KLiNb2O6 (space group R3) was studied in optB88-vdW, where its me* equals 1.41 m_0.